Simulation summary

With r2SCAN meta-GGA, we obtain for orthorhombic TiCuB in No. 63 a shear elastic modulus of 139 GPa, a modulus of elasticity in tension of 337 GPa, a Poisson ratio (ν) of 0.21, a theoretical density of 6.27 g/cm3, a bulk modulus of 193 GPa and a universal anisotropy of 0.38. With r2SCAN meta-GGA, we obtain for PtAg3Zn4 in P4/mmm a shear elastic modulus of 33.5 GPa, a modulus of elasticity in tension of 91.9 GPa, a Poisson ratio (ν) of 0.37, a theoretical density of 10.7 g/cm3, a bulk modulus of 119 GPa and a universal anisotropy of 4.1. With r2SCAN meta-GGA, we obtain for rhombohedral Sc8Ge3Se4S in No. 166 a shear elastic modulus of 57.2 GPa, a modulus of elasticity in tension of 140 GPa, a Poisson ratio (ν) of 0.22, a theoretical density of 4.70 g/cm3, a bulk modulus of 84.1 GPa and a universal anisotropy of 0.33. Calculations on orthorhombic Al5As3S3 in No. 25 with r2SCAN meta-GGA yield a shear elastic modulus of 30.0 GPa, a modulus of elasticity in tension of 75.5 GPa, a Poisson ratio (ν) of 0.26, a theoretical density of 3.01 g/cm3, a bulk modulus of 51.8 GPa and a universal anisotropy of 1.1. With r2SCAN+rVV10, we obtain for La4Bi2SbP in P2/m a shear elastic modulus of 34.3 GPa, a modulus of elasticity in tension of 86.2 GPa, a Poisson ratio (ν) of 0.26, a theoretical density of 6.94 g/cm3, a bulk modulus of 59.1 GPa and a universal anisotropy of 1.3. With r2SCAN meta-GGA, we obtain for wurtzstannite Cu2MnGeSe4 a shear elastic modulus of 24.2 GPa, a modulus of elasticity in tension of 64.4 GPa, a Poisson ratio (ν) of 0.33, a theoretical density of 5.30 g/cm3, a bulk modulus of 63.6 GPa and a universal anisotropy of 0.24. Experiment gives it a density of 5.29 g/cm³ (orthorhombic, calculated from lattice parameters). With r2SCAN+U+rVV10, we obtain for monoclinic WF5 (tungsten(V) fluoride) in No. 15 a shear elastic modulus of 10.1 GPa, a modulus of elasticity in tension of 26.5 GPa, a Poisson ratio (ν) of 0.32, a theoretical density of 5.65 g/cm3, a bulk modulus of 21.3 GPa and a universal anisotropy of 9.1. With r2SCAN meta-GGA, we obtain for monoclinic Ba2CuZn2 in No. 12 a shear elastic modulus of 7.9 GPa, a modulus of elasticity in tension of 21.6 GPa, a Poisson ratio (ν) of 0.36, a theoretical density of 5.18 g/cm3, a bulk modulus of 25.4 GPa and a universal anisotropy of 0.29. With r2SCAN meta-GGA, we obtain for Hf3Ir5B2 in P4/mbm a shear elastic modulus of 140 GPa, a modulus of elasticity in tension of 358 GPa, a Poisson ratio (ν) of 0.28, a theoretical density of 17.5 g/cm3, a bulk modulus of 272 GPa and a universal anisotropy of 0.05. Calculations on monoclinic Sc6PTe3S2 in No. 12 with r2SCAN meta-GGA yield a shear elastic modulus of 52.6 GPa, a modulus of elasticity in tension of 130 GPa, a Poisson ratio (ν) of 0.24, a theoretical density of 4.81 g/cm3, a bulk modulus of 82.7 GPa and a universal anisotropy of 0.50. Calculations on hexagonal Cu2SbTe2 in No. 194 with r2SCAN+rVV10 yield a shear elastic modulus of 17.5 GPa, a modulus of elasticity in tension of 46.7 GPa, a Poisson ratio (ν) of 0.33, a theoretical density of 7.41 g/cm3, a bulk modulus of 43.2 GPa and a universal anisotropy of 1.3. With r2SCAN+rVV10, we obtain for GaSiS3 in P-31m a shear elastic modulus of 21.1 GPa, a modulus of elasticity in tension of 53.9 GPa, a Poisson ratio (ν) of 0.28, a theoretical density of 3.23 g/cm3, a bulk modulus of 28.5 GPa and a universal anisotropy of 11.